Simulation summary

H transfer from adsorbed N2H4 to adsorbed acac, giving Hacac* + NH2NH*, on Pt(111), Hacac: acetylacetone (enol), acac: acetylacetonate by harmonic transition-state theory on optB88-vdW//rev-vdW-DF2 (remark: the same calculation in rev-vdW-DF2 missed its lab check on barriers) → log10 kb (s⁻¹ per site, unit coverages) at 300 °C 11.3
bare Co(0001), C atom (in C2H5; bonded to 2 H and C, and to 3 Co of the surface) of the adsorbed product of the step ZnEt2 → ZnEt* + Et*, coverage 1.19 per nm² by PBEsol ΔSCF on r²SCAN+rVV10 geometries (remark: not checked against measurements; the product may have lower forms) → C 1s CLS (reference: C bonded to 3 H and C in gas-phase Et2Zn, work function φ of the adsorbate-free surface added) -1.04 eV
PdCl2 (bulk) (Pnnm), etch reaction PdCl2(s) + H2(g) → PdHCl(g) + HCl(g) by r²SCAN+rVV10 → ΔE_overall per atom removed 3.14 eV
reaction 1/2 [Cu(Me-amd)]2(g) + 7/6 [AlI3]2(g) + 7/2 H2(g) → CuAl2(s) + 1/3 AlH2(Me-amd)(g) + 2/3 CH3CHNCH3(g) + 2/3 HCN(g) + 7 HI(g), Me-amd: N,N'-dimethylacetamidinate by optB88-vdW//rev-vdW-DF2 (remark: this method missed its lab check, putting depositions too far uphill) → reaction energy without zero-point or thermal corrections 8.10 eV, Gibbs reaction energy at 200 °C, all gases at 1 bar each 4.99 eV, Gibbs reaction energy at 300 °C, all gases at 1 bar each 4.43 eV, Gibbs reaction energy at 400 °C, all gases at 1 bar each 3.88 eV
ZrSiO4 (I41/amd), Cl_i center by HSE06 hybrid DFT (remark: a lower state may be missing; the carriers may be the host's own; a charge may not be stable; the host's gap may be too narrow; this method missed its lab check) → E(−2/−1) - E_VBM 6.02 eV, E_CBM - E(−2/−1) 0.44 eV
aminated monoclinic HfO2(001), with 3.8 bridging NH2 and 3.8 bridging OH per nm², band of the twist of NH2 bonded to two Hf (mixed with the wag of NH2 bonded to two Hf; 3 modes per cell) at the reacting site before the step N-H* + HfCl4 → N-HfCl3* + HCl, 1.1 nm² cell by r²SCAN+rVV10 → portion of the band attributable to the stated motion 61 %
HfZrO4 (Pc), La_Zr–La_Hf center, polar orthorhombic phase, Hf and Zr in alternate (001) planes, charge -1, spin 1/2, about C1 symmetry, nucleus: Hf with 7 O at 2.11 to 2.15 Å, 2.14 Å from the atom with the most spin by HSE06 hybrid DFT (remark: this charge is never the stable one; the defect's images may have set the spin's place; the isotropic part lacks core polarization) → ¹⁷⁷Hf HFC principal value Aii (lowest in magnitude) -15.0 MHz, ¹⁷⁷Hf A-tensor eigenvalue of intermediate magnitude -15.2 MHz, principal component of A(¹⁷⁷Hf) with the largest absolute value -16.5 MHz
4H-SiC (P63mc), Sc_Si–Al_Si center, 4H polytype, charge -1, spin 1/2, on the hexagonal site of Si and the quasi-cubic site of Si, about Cs symmetry, nucleus: C with 3 Si at 1.85 Å and 1 Al at 1.95 Å, 3.08 Å from the atom with the most spin, mean of 2 alike by r²SCAN on HSE06 geometries → net unpaired spin inside the atomic Voronoi polyhedron 0.026 electrons
ZnO, Ag_Zn center, charge -1, no free-carrier scattering, 1e20 defects/cm³ by r²SCAN + T-matrix and Boltzmann transport (remark: this method missed its lab check on dopants that give free carriers; the defect's scattering is probably a little low; rough, as an atom is too loosely held to be harmonic) → lattice thermal conductivity perpendicular to the c axis at 300 K 25.4 W m-1 K-1, lattice thermal conductivity along the c axis at 300 K 29.6 W m-1 K-1
Be+Ge co-substituted rocksalt AlN (cation-site fractions: 8.33% Be, 8.33% Ge), stress-free, one quasi-random Al40Be4Ge4N48 cell by r²SCAN+rVV10 (remark: this method missed its lab check) → energy difference from the wurtzite phase, E − E_wurtzite 388.7 meV per formula unit
reaction Ru(EtCp)(dmpd)* → Ru(dmpd)* + (EtCp)* on Ru(10-15) precovered with 5.9 NH per nm², 1.69 nm² cell, dmpd: 2,4-dimethylpentadienyl by optB88-vdW//rev-vdW-DF2 (remark: the same calculation in rev-vdW-DF2 missed its lab check on clean surfaces' barriers; the barrier may be far too high, as the path may not begin at the reactant's lowest pose; the saddle has no imaginary mode on a rigid slab; the layer rearranges into a higher form than its reference, and a lower one may exist; the search may have missed a lower arrangement of the layer; the clean surface's value is doubtful; it binds differently on the clean surface) → ΔETS relative to the clean surface (gas-phase reference for both) 2.43 eV
CH3CH2I* → C2H5* + I* on Mo(110) already carrying 1.7 × 10¹⁴ C6H6/cm², 1.75 nm² cell by r²SCAN+rVV10//rev-vdW-DF2 (remark: the same calculation in rev-vdW-DF2 missed its lab check on clean surfaces' barriers; any barrier to entering the layer is left out; further bonds break past the saddle; the top lies below the separated reactants or products) → energy of the activated complex relative to the reactant in the gas phase -1.43 eV
amorphous 5:1:6 indium-gallium-zinc oxide, Ga atom (bonded to 4 O at 1.82 to 1.87 Å), defect-free, quenched sample 7 by r²SCAN with semicore states (remark: such values missed their lab check; a learned potential made the glass) → ⁷¹Ga quadrupole coupling constant (C_Q) -6.8 MHz
gaseous MoF4Cl2, name: dichlorotetrafluoromolybdenum by binary-encounter-Bethe (BEB) theory on G0W0 levels//ωB97X-D3(BJ) (remark: not checked against measurements) → maximum total electron-impact ionization cross section 15.0 Å², electron energy at the peak of the ionisation cross section 93 eV
reaction MoH* → Mo* + H* on Mo/Si-terminated tetragonal MoSi2(110) by harmonic transition-state theory on rev-vdW-DF2 (remark: this method missed its lab check on barriers) → lg(k_fwd/s⁻¹) at 200 °C 9.9, lg(k_fwd/s⁻¹) at 300 °C 10.4, lg(k_fwd/s⁻¹) at 400 °C 10.8, log10 kb (s⁻¹ per site, unit coverages) at 300 °C 12.7
GaN, N_Ga center, charge -2, spin 1, about C1 symmetry, nucleus: Ga with 4 N at 1.91 to 1.93 Å, 1.91 Å from the atom with the most spin by HSE06 hybrid DFT (remark: the state is in doubt; the ground state is unsure; the isotropic part lacks core polarization) → isotropic hf interaction constant a of ⁶⁹Ga 178 MHz, anisotropic part (A∥ − a_iso)/2 of the ⁶⁹Ga hyperfine interaction 16.1 MHz
amorphous form of In2O3, O atom (of a hydroxyl; neighbours In at 2.10 Å (which has 5 O), In at 2.27 Å (6 O); H at 0.981 Å; 0.98 Å from the defect) at interstitial H (charge +1; as a hydroxyl; nearest metals In at 2.6 Å, In at 2.6 Å, In at 2.6 Å, In at 2.7 Å and In at 2.8 Å), 1 eV broadening, energy scale calibrated to ZnO's measured peak by LAK with a full core hole on r²SCAN geometries (remark: not checked against measurements; a learned potential made the glass) → O K-edge XANES peak height (absolute cross section, peak 1 of 3) 1.05 Mb, O K-edge XAS peak cross-section (peak 2 of 3) 0.69 Mb, O K-edge XAS peak height (absolute cross section, 3rd of 3 peaks) 0.37 Mb
α-cristobalite SiO2(101) surface with 4.9 single silanol groups per nm², band of the torsion of OH bonded to Si (the 2nd highest in wavenumber of 3 such; one mode per cell) at the reacting site after the step Si-O-H* + HfCl4 → Si-O-HfCl3* + HCl (earlier: SiCl4 binds at O-H and loses Cl as HCl, then H2O replaces the grafted group's Cl with OH, releasing HCl (three times)), 1.6 nm² cell by rev-vdW-DF2 (remark: such values missed their lab check in r2SCAN+rVV10; the product may have lower forms; less sure, as it couples to atoms that were held) → harm. freq. 582 cm-1
β-Si3N4(0001) covered with NH2 (6.0 nm⁻²) and NH (6.0 nm⁻²), band of the umbrella of CH3 bonded to C (one mode per cell) at the reacting site after the step N-H* + Ru(EtCp)(dmpd) → N-Ru(EtCp)* + Hdmpd (dmpd = 2,4-dimethylpentadienyl), 1.5 nm² cell by r²SCAN+rVV10 (remark: not checked against measurements; the product may have lower forms) → IR intensity per cell from the dynamic dipole normal to the surface 1.9 km/mol
TaN (P-6m2), bound I–vacancy pair, with the vacancy on the Ta site, by r2SCAN meta-GGA (remark: not checked against measurements; the small cell strains the interstitial, raising its energy) → log10 of the vacancy-to-host-atom ratio at which half of the iodine is trapped at 100 °C -141.5, log10 of the vacancy-to-host-atom ratio at which half of the iodine is trapped at 400 °C -78.5, log10 of the vacancy-to-host-atom ratio at which half of the iodine is trapped at 800 °C -49.4
slab of Ge(110) whose top-layer atoms are each capped with one H, etch step (*Ge)(*GeH)2GeI + HI(g) → (*GeH)2GeI2 + *GeH (HI breaking the Ge-Ge back bond), 1.36 nm² cell by HSE06-D3(BJ)//r²SCAN+rVV10 with a ωB97M-V cluster correction (remark: not checked against measurements; other bonds change too) → reaction energy ΔEr (product relative to isolated reactants) -0.26 eV
uncovered amorphous InGaZnO4, band of the symmetric C-H stretch of CH3 bonded to Al (the higher in wavenumber of 2 such; one mode per cell) at the reacting site before the step AlMe2* → AlMe* + Me* (earlier: AlMe3 monomer dissociates at its bond to Me), 1.2 nm² cell by r²SCAN+rVV10 (remark: such values missed their lab check in r2SCAN+rVV10; one small patch, and a learned potential made the glass) → harm. freq. 2989 cm-1, anharmonic frequency (Morse estimate) 2860 cm-1, harmonic band position after H → D exchange 2148 cm-1
interstitial O near the interface of HfO2/SiO2 on Si(110), 1.6 Å into the amorphous HfO2 from interface 3, the second interface of SiO2 with HfO2, bonded to 2 Hf + 1 O at charge 0, bonded to 3 Hf at charge -2 by HISS (remark: one site in one model; a metastable level in HSE06; its depth differs with its charge; the same calculation in HSE06 missed its lab check) → 0/-1 CTL with respect to the VBM of Si 0.12 eV
adsorbed ZrHBr3 on the Al-terminated ZrAl3(110) slab in the D0₂₃ structure by rev-vdW-DF2 (remark: this method missed its lab check) → formation energy, ΔE_form, using solid Zr, HBr gas and H2 gas as references -6.61 eV
rutile TiO2 (P42/mnm), Ag on Ti's site, charge 0, spin 1/2, about D2h symmetry, nucleus: O with 3 Ti at 1.95 to 1.97 Å, 4.54 Å from the atom with the most spin, mean of 2 alike by HSE06 hybrid DFT (remark: this charge is never the stable one) → Fermi contact hyperfine coupling a_iso of ¹⁷O -5.03 MHz, electron–nuclear dipolar coupling constant T for ¹⁷O (A∥ = A_iso + 2T) -1.60 MHz, e²qQ/h for ¹⁷O 1.63 MHz, quadrupolar asymmetry parameter ηQ 0.68, net unpaired spin inside the atomic Voronoi polyhedron 0.010 electrons, s contribution to the site's PAW-sphere spin magnetisation 0.001 electrons
non-crystalline silicon oxycarbide containing 9 atom % C but no H (simulation cell Si42C10O64), reaction Si-O + HBr → Si-Br + H-O of one molecule with one Si-O bond, at one 1.67 Å bond picked as typical, with the attacked Si bonded to 3 O and 1 C, and the leaving O to 2 Si at an angle of 131° to the bond, at the transition state by r²SCAN+rVV10 (remark: the glass is a bond-switching model) → imag. freq. (rest of host fixed) 67 cm-1, Si–O distance for the scissile bond (attacked to departing atom) 1.95 Å, distance from the molecule-derived Br to the attacked Si site 2.77 Å, d(Br_molecule–H_transferred) 2.02 Å, r(leaving O···transferred H) 1.00 Å
slab of Si(110) whose top-layer atoms are each capped with one H, etch step (*Si)(*SiH)Si(OH)2 + H2O(g) + NH3(g) → (*Si)Si(OH)3 + *SiH2 + NH3(g) (H2O breaking the Si-Si chain bond, with NH3 as the proton's relay; once the site has reacted with 1 H2O), 1.25 nm² cell by HSE06-D3(BJ)//r²SCAN+rVV10 (remark: its k-points omit Γ, so the gap may be too wide) → calculated energy gap Eg of the thin slab with its surface states prior to the reaction 2.48 eV, slab valence band maximum (VBM) including surface states, relative to vacuum, before reaction -5.43 eV, lowest unoccupied level of the slab relative to the vacuum level before reaction -2.95 eV
first intermediate in the aqueous cleavage of the Si-As bond of SiF3-AsH2 (a cluster model of arsenic-doped silicon) by HF2⁻, 3 further explicit waters, etchant at 1 mol/L, associative path; at this point: adduct by ωB97M-V/SMD//B3LYP-D4 → Wiberg bond index of the Si–As bond to the leaving group 0.90, charge of the central Si in Knizia's intrinsic atomic orbital scheme 1.75 e, IAO charge q(As) of the leaving atom -0.14 e
F-43m GaSb with [Ge_Ga] = 1.1×10²¹ cm⁻³ (6.25% of Ga sites), periodic array of neutral dopants, at the undoped r2SCAN+rVV10 lattice, no spin-orbit coupling by LAK on r²SCAN geometries (remark: the same calculation in HSE06 missed its lab check; the mass is rough, as the band is strongly mixed; the sampled k-points may miss some valleys) → electron Drude effective mass 0.213 m0, unscreened Drude plasma energy 2.67 eV
polar o-ZrO2 with 6.25% of the cations replaced by Ba and 3.12% of the O sites left vacant as compensation, clamped to the polar phase's (111) plane at +2% biaxial strain, in its own lowest orientation, one quasi-random Zr30Ba2O62 cell by r²SCAN+rVV10 (remark: the best-oriented polar phase is strongly distorted) → V/N_cation 35.07 Å3, (σxx + σyy)/2 with z along the plane normal, tensile positive 2.7 GPa
monoclinic ZrO2, Ge_Zr center, neutral, 1e20 defects/cm³, averaged over directions by PBEsol (partly with r²SCAN force constants) + T-matrix and Boltzmann transport (remark: the same calculation in r2SCAN missed its lab check; the host's anharmonic force constants fit less well than usual) → lattice contribution to the thermal conductivity at 200 K 15.0 W m-1 K-1, lattice contribution to the thermal conductivity at 400 K 7.40 W m-1 K-1, lattice contribution to the thermal conductivity at 600 K 5.17 W m-1 K-1
near-interface V_O, amorphous Al2O3 on 1L WSe2, 2.1 Å into the amorphous Al2O3 from interface 1, at a site bonded to 3 Al by HSE06+D3(BJ) (remark: one site in one model) → total spin magnetization in charge state +2 0.00 μ_B, shortest Al-Al distance across the vacancy in charge state +2 3.09 Å